Computed values

CuP2O6 (space group I4122) / GGA-PBEsol (remark: the magnetic order is undecided) / net spin moment: 0.00 Bohr magnetons per atom